Formula	Symmetry	Case	Theory	Remark	Result
O vacancy with added H near the amorphous HfO₂/amorphous InGaZn₄O₇ interface	-	0.6 angstroms inside the InGaZn₄O₇ (amorphous) from interface 1	DFT (r2SCAN)	one site in one model; a metastable level in HSE06; the glass itself may hold the carrier; the passivant doesn't stay bonded at the defect; includes a wider rearrangement of the stack; its depth differs with its charge; the same calculation in HSE06 missed its lab check	thermodynamic charge-state transition energy (+2/+1) measured from the valence band top of amorphous InGaZn₄O₇ 0.62 eV
amorphous In-Ga-Zn-O (In:Ga:Zn = 3:1:2)	-	O atom (bonded to 1 In, 1 Ga and 2 Zn; 2.90 Å from the defect) at interstitial H (charge -1; as a hydroxyl; nearest metals Zn at 2.3 Å, Zn at 2.5 Å, In at 2.8 Å, In at 2.8 Å and Zn at 2.9 Å)	LAK on r2SCAN geometries	such values missed their lab check; a learned potential made the glass; it may ionize in a larger cell; metals trap two of the electrons, and in HSE06 such forms are almost never as stable as charge +1	nuclear quadrupole coupling constant C_Q of ¹⁷O -3.35 MHz
amorphous phase of Al₂O₃	-	reaction Al-O + HCl → Al-Cl + H-O of one molecule with one Al-O bond, one scissile bond of 1.76 Å chosen for a low-energy product, 4 O around the attacked Al, 3 Al around the leaving O at 97° and 128° to the scissile bond	r2SCAN+rVV10	a learned potential made the glass; other bonds change too; the molecule splits at another bond first; the attacked bond doesn't fully break	ZPE correction to ΔE_rxn (relative to the separated gas molecule and glass) 0.14 eV
H-passivated Si(001)-(2×1) with nonrebonded SB step edges	-	reaction GeH4(g) + H* → GeH3* + H2(g) (exchange with a surface group; the molecule's Ge atom gives one of its own H atoms to the leaving group, and takes the surface's) at a surface Si atom at a step's edge, surface cell area 4.73 nm²	r2SCAN+rVV10	-	Ge-Si bond length of the newly formed bond in the product 2.39 Å; Ge-H bond length of the newly formed bond in the product 1.52 Å
PF₃ on O/Mo(110) at an O precoverage of 6.8 atoms/nm²	-	1.75 nm² surface supercell	optB88-vdW//rev-vdW-DF2	the same calculation in rev-vdW-DF2 missed its lab check on clean surfaces; the clean surface's cell may differ in width	adsorption energy penalty vs. the clean surface (positive = weaker binding) 0.12 eV
otherwise H-terminated Si(001)-(2×1)	-	reaction Si2H5* → SiH* + SiH4(g) (elimination from an adsorbed fragment; the group's SiH3 leaves with one of its own H atoms) at the two atoms of one dimer (Ge-Si2H5 and Ge-H), surface cell area 2.36 nm²	transition-state theory on ωB97M-V//r2SCAN+rVV10 with a CCSD(T) cluster correction	not checked against measurements; the products lie above the transition state	lg(k/s⁻¹), path start → TS, at 400 °C -0.8; lg(k/s⁻¹), path start → TS, at 600 °C 2.5; lg(k/s⁻¹), path start → TS, at 800 °C 4.6; lg(k/s⁻¹), path start → TS, at 1000 °C 6.1
an isolated pair of neutral F and Pt atoms	-	lowest electronic state found, classical scattering by the repulsive part of the potential, by centre-of-mass energy	scalar-relativistic PBE0	not checked against measurements	σm at 100 eV 3.10 Å²; σm at 300 eV 1.92 Å²; σm at 1000 eV 1.02 Å²; σm at 3000 eV 0.503 Å²
gas-phase reaction CoCp(CO)2 + SiCl(OSiH3)3 → CoCl(CO)2 + Si(OSiH3)3(cyclo[CHCHCHCHCH])	-	second reactant: a molecular model of a chloride; surface modeled: silica	PBE0-D3(BJ)//ωB97X-D3(BJ)	not checked against measurements	activation enthalpy at 298 K relative to the separated reactants on the singlet surface 174.2 kJ mol⁻¹
La₂Rh₂In	P4/mbm	r2SCAN lattice parameters and atomic positions	r2SCAN + spin-orbit coupling + Boltzmann transport with a constant mean free path	the same calculation in r2SCAN missed its lab check	apparent carrier concentration from the magnitude of the mean Hall coefficient at 295 K 1.48 ×10²² cm⁻³; μH(295 K) per nm of mean free path 1.67 cm2/V·s
quartz (SiO₂)	P3₂21	Sn_{Si}–Va_{O}, total spin moment of 1 μB in the -1 charge state and 0 μB in the -2 charge state	HISS	the same atoms are lower as another defect; such values missed their lab check	E_rel (q = -1, from the q = -2 geometry) 1.36 eV; Huang-Rhys parameter for charge state -1, from the relaxed geometry of charge state -2 50; effective vibrational energy ħΩ of the charge -1 state along the -1/-2 configuration coordinate 22 meV; E_rel (q = -2, from the q = -1 geometry) 1.43 eV; Huang-Rhys parameter for charge state -2, from the relaxed geometry of charge state -1 48; effective vibrational energy ħΩ of the charge -2 state along the -1/-2 configuration coordinate 24 meV
cyclo[CCH(O)CHCHCHCH]* on Rh(211)	-	-	optB88-vdW//rev-vdW-DF2	the same calculation in rev-vdW-DF2 missed its lab check	formation energy relative to H₂O(g), CH₄(g) and H₂(g) 5.71 eV
ion-pair production in the gas phase (e + Mo(CF₃)F₅ → CF₃⁺ + MoF₅⁻ + e)	-	-	B2GP-PLYP-D3(BJ)//ωB97X-D3(BJ)	not checked against measurements	reaction threshold energy from thermochemistry at 0 K 6.73 eV
a-MoO₃ surface (4.1 OH nm⁻²) representing the native oxide of molybdenum	-	bis(acetylacetonato)dicarbonylruthenium adsorbed, 1.46 nm² surface unit cell	transition-state theory on optB88-vdW//r2SCAN+rVV10	not checked against measurements; one patch of a glass that a learned potential made	Arrhenius desorption activation energy of the intact molecule at 250 °C 1.27 eV; log10 k_des (k_des in s⁻¹) for desorption of the intact molecule at 150 °C 4.6; log10 k_des (k_des in s⁻¹) for desorption of the intact molecule at 250 °C 7.5; log10 k_des (k_des in s⁻¹) for desorption of the intact molecule at 350 °C 9.5; log10 k_des (k_des in s⁻¹) for desorption of the intact molecule at 450 °C 10.9
bare W(110)	-	HfCl4 adsorbed on a full inhibitor layer of C6H6 (bound by C6H6 → C6H5* + ½ H2; 2.7 per nm²), 1.48 nm² cell	transition-state theory on rev-vdW-DF2//r2SCAN+rVV10	not checked against measurements; with estimated vibrations	log10 k_des (k_des in s⁻¹) for desorption of the intact molecule at 150 °C 12.8
clean Ru(0001)	-	reaction Hf(NMe2)4 → C8H23HfN4* + H* (by C-H scission; Hf(NMe2)4 = tetrakis(dimethylamido)hafnium) at a full inhibitor layer of methoxytrimethylsilane (bound by SiMe3(OMe) → SiC4H11O* + ½ H2; 2.5 per nm²), less one molecule per cell,, at a gas pressure of 10 Pa, in a 1.57 nm² simulation cell	transition-state theory on optB88-vdW//r2SCAN+rVV10	not checked against measurements; a higher saddle may lie on the way; an unconfirmed saddle; assumes that the H is carried off; no path to this product was searched; the inhibitors move aside, over an unknown barrier; with estimated vibrations	log10 of the net rate per site in s⁻¹ at 150 °C, for this reaction in the absence of competing ones 3.0; log10 of the net rate per site in s⁻¹ at 250 °C, for this reaction in the absence of competing ones 1.2; log10 of the net rate per site in s⁻¹ at 350 °C, for this reaction in the absence of competing ones -0.1
the reaction HCN* → CN* + H* on Al-terminated RuAl(100)	-	-	harmonic transition-state theory on rev-vdW-DF2	this method missed its lab check on barriers; the saddle has no imaginary mode on a rigid slab	log10 of the forward rate constant in s⁻¹ at 200 °C 3.9; log10 of the forward rate constant in s⁻¹ at 300 °C 5.6; log10 of the forward rate constant in s⁻¹ at 400 °C 6.9; log10 of the reverse rate constant in s⁻¹ at 300 °C, per site at unit coverages 4.1; log10 of the reactive uptake coefficient per gas-surface collision at T = 300 °C 0.0
ordinary Si-Si bond near the interface between SiO₂ and Si(001) (model 3)	-	1.6 Å into the Si from interface 1, total charge 0, reaction: Si-Si + H2O → Si-OH + H-Si	r2SCAN+rVV10 + transition-state theory with a kT/h prefactor	one path at one site in one model; may include a change elsewhere in the stack; not checked against measurements	base-10 logarithm of the zero-point-corrected forward rate in s⁻¹ at 125 °C -22.4; base-10 logarithm of the zero-point-corrected forward rate in s⁻¹ at 400 °C -7.7; log10 k_−1 (k_−1 in s⁻¹, reverse step, ZPE-corrected) at 125 °C -27.0; log10 k_−1 (k_−1 in s⁻¹, reverse step, ZPE-corrected) at 400 °C -10.5
thermal ALD of TiSi2 on Si-terminated C54-TiSi2(111) from TiF4, then Si2Cl6, then H2	-	doses: 10 Pa for 2 s then 100 Pa for 10 s then 100 Pa for 10 s, with 5 s purges	a mean-field microkinetic model on optB88-vdW//rev-vdW-DF2 (worse than guessing on published processes)	this model missed its lab check; some by-products' volatility is assumed; saturation is unsure, as dense layers rebuild the surface; etching; that may be false, as this functional puts deposition too far uphill; etching may be this functional's error	net Si atom uptake per ALD cycle at 300 °C -0.33 atoms/nm²; net Ti atom uptake per ALD cycle at 300 °C -0.17 atoms/nm²; net Si atom uptake per ALD cycle at 400 °C -1.6 atoms/nm²; net Ti atom uptake per ALD cycle at 400 °C -0.80 atoms/nm²
rhombohedral MoS₂	-	N_{S}, Wyckoff 3a site, 3-fold coordinated by Mo, mean neighbour distance 2.40 Å	r2SCAN+rVV10 with HSE06 band edges	may be too deep; only probably shallow; this method missed its lab check	(1-/0) charge transition level above the VBM 0.15 eV; (1-/0) charge transition level below the CBM 1.27 eV
aminated monoclinic HfO2(001), with 3.8 bridging NH2 and 3.8 bridging OH per nm²	-	surface Hf atom (bonded to 5 O and N, and to Cl of the adsorbate; 1.2 Å below the adsorbate-free surface's top heavy atom) beside the adsorbed product of the step N-H* + HfCl4 → N-HfCl3* + HCl, coverage 0.95 per nm²	PBEsol ΔSCF on r2SCAN+rVV10 geometries	its lab check passed, but had no case like this; the surface is metastable, as it has a lower form; the product may have lower forms; less sure for a transition metal in a compound	Hf 4f7/2 relative binding energy (substrate line set to zero) -0.21 eV
electron-attachment-induced fragmentation of vapor-phase SbH₂Cl into SbH₂⁻ and neutral Cl	-	-	B2GP-PLYP-D3(BJ)//ωB97X-D3(BJ)	not checked against measurements	reaction threshold energy from thermochemistry at 0 K 1.92 eV
gaseous Ta(NMe2)3⁻	-	doublet, anion of: tris(dimethylamido)tantalum	ωB97X-D3(BJ)	the ion is at best metastable	distance from the Ta centre to the nearest ligand N atom 2.014 Å; maximum centre-to-ligand Ta–N distance 2.050 Å; smallest N–Ta–N bond angle 106 deg; maximum N–Ta–N valence angle 138 deg
a-In-Ga-Zn-O (In:Ga:Zn = 1:1:4) containing an O_i defect	-	at a site where it rests at charge 0 as a peroxide ion, with O bonded to Zn at 2.03 Å, Zn at 2.10 Å, Zn at 2.11 Å, and O bonded to Zn at 1.96 Å, In at 2.26 Å	DFT (r2SCAN)	a learned potential made the glass; not checked against measurements, and a related check on crystals missed; the RPA puts such levels lower in energy; one site in one model	(2-/0) charge transition level below the CBM 0.55 eV
wurtzite GaN	P63mc	Li on Ga's site, charge 0, spin 1, about Cs symmetry, nucleus: N with 3 Ga at 1.95 Å and 1 Li at 2.33 Å, with the most spin, mean of 2 alike	PBEsol on HSE06 geometries	-	a_iso(¹⁴N) 7.14 MHz; dipolar hyperfine coupling T of ¹⁴N (A∥ = A_iso + 2T) 10.5 MHz; ¹⁴N NQCC 1.51 MHz; atomic spin population (Voronoi partitioning) 0.479 electrons
zinc-blende InP	-	Siᵢ, under the most favourable growth conditions for the dopant, Δμ_Si = 0 eV relative to the elemental phase	r2SCAN+rVV10 with HSE06 band edges	a lower state may be missing; not checked against measurements	formation energy at the VBM for charge state +2 1.47 eV; formation energy at the VBM for charge state -2 7.35 eV; ΔHf (EF = E_VBM + Eg/2) 2.88 eV
CoSi	P213	free-standing 0.51 nm thick (111) film, 8 atomic layers, unlike faces with the top one Co-terminated and cut 0.71 Å above the next Si layer, 300 K, current along [1-21]	DFT (r2SCAN)	not checked against measurements; a lower magnetic state may have been missed; magnetic here, unlike the bulk, perhaps spuriously; functionals differ widely on its moments	width-normalised ballistic conductance for a chemical potential shift of -0.2 eV 0.938 G₀/nm; width-normalised ballistic conductance for a chemical potential shift of -0.1 eV 1.42 G₀/nm; width-normalised ballistic conductance for a chemical potential shift of +0.1 eV 1.30 G₀/nm; width-normalised ballistic conductance for a chemical potential shift of +0.2 eV 1.53 G₀/nm
N_O in a-InGaZnO₄ (cooling rate 270 K/ps)	-	on the O site with neighbors Zn (2.00 Å), Zn (2.00 Å), In (2.09 Å) and Ga (2.26 Å) in the pristine host	DFT (r2SCAN)	a learned potential made the glass; not checked against measurements, and a related check on crystals missed; a single hole may be bound too weakly; one site in one model; includes a lasting rearrangement of the glass	(0/1+) charge transition level below the CBM 0.38 eV; (0/1+) charge transition level above the VBM 0.78 eV
the gas-phase reaction B(nBu)Cl2 → BHCl2 + C4H8	-	C4H8: 1-butene	r2SCAN-D4//PBE0-D3(BJ)	the same calculation in ωB97M-V missed its lab check	HTS − H_reactants at 298 K, single step 147.3 kJ mol⁻¹
TiN	Fm-3m	in compression along [100], other stresses relaxed	DFT (r2SCAN)	past the first instability in r2SCAN	transverse strain perpendicular to the loading direction and to [010] at 14% compressive strain 3.3 %; transverse strain perpendicular to the loading direction and to [010] at 16% compressive strain 3.9 %; transverse strain perpendicular to the loading direction and to [010] at 18% compressive strain 4.9 %; transverse strain perpendicular to the loading direction and to [010] at 20% compressive strain 5.7 %; transverse strain perpendicular to the loading direction and to [010] at 22% compressive strain 6.5 %; transverse strain perpendicular to the loading direction and to [010] at 24% compressive strain 7.7 %
wz-Ga₀.₇₅Sc₀.₂₅N with a cation-site B concentration of 2.08%	-	single-domain, fully relaxed Ga₃₅Sc₁₂BN₄₈ supercell, one special quasi-random structure	DFT (PBEsol)	not checked against measurements	elastic stiffness coefficient c11 (Voigt notation) 289 GPa; elastic stiffness coefficient c12 (Voigt notation) 138 GPa; elastic stiffness coefficient c13 (Voigt notation) 117 GPa; elastic stiffness coefficient c33 (Voigt notation) 255 GPa; elastic stiffness coefficient c44 (Voigt notation) 78 GPa
diffusion of H toward the bulk at the Al/Sc-terminated Al₃Sc(111) surface	-	H coverage 1.1 × 10¹⁴ cm⁻², on-surface → subsurface (to 2.15 Å depth), lowest-energy site for each	BEEF-vdW on rescaled rev-vdW-DF2 geometries	not checked against measurements	overall activation barrier Ea (not ZPE-corrected) 0.73 eV
gas-phase dissociative electron attachment e⁻ + tBuCOOH → tBu + HOCO⁻	-	parent molecule: pivalic acid	r2SCAN-D4//ωB97X-D3(BJ)	not checked against measurements	reaction threshold energy from thermochemistry at 0 K 2.19 eV